{"compound": "AlSCl", "space_group": "R3m", "system": "-0.8% uniaxial strain along [11-20]", "method": "HSE06+D3", "lattice constant a [Å]": 3.624, "lattice constant c [Å]": 18.88, "density [g/cm³]": 2.203, "mean distance to the nearest neighbour [Å]": 2.149, "shortest distance from Al to its first shell of neighbours [Å]": 2.076, "longest distance from Al to its first shell of neighbours [Å]": 2.301, "observed": "unstrained AlSCl (orthorhombic): density = 1.87 g/cm³"}